Computed values

Q: What does transition-state theory on optB88-vdW//r2SCAN+rVV10 (no better than guessing on published processes) give for the initial uptake of MoCl5 after the inhibitor 1-hexyne (100 Pa; a full layer wherever it stays) on adsorbate-free W(110) against non-crystalline Si3N4 with 4.3 NH2 and 4.3 NH per square nanometre (precursor at 10 Pa) (remark: r2SCAN+rVV10 missed its lab check on sticking probabilities; first steps on ideal surfaces, not a film's selectivity; one patch of a glass that a learned potential made; the limits are for a further step that takes 1 s or no time; the slab has a lower form; this approach missed its lab check on selectivity; uptake on Si3N4 may be too high; uptake on W(110) is rough)?
A: The lower limit of log10 of the uptake rate on W(110) over that on Si3N4 (250 °C) is -21.7, the lower limit of log10 of the uptake rate on W(110) over that on Si3N4 (400 °C) is -20.8, the lower limit of log10 of the uptake rate on W(110) over that on Si3N4 (550 °C) is -19.8, the upper limit of log10 of the uptake rate on W(110) over that on Si3N4 (250 °C) is -15.2, the upper limit of log10 of the uptake rate on W(110) over that on Si3N4 (400 °C) is -13.0 and the upper limit of log10 of the uptake rate on W(110) over that on Si3N4 (550 °C) is -11.2.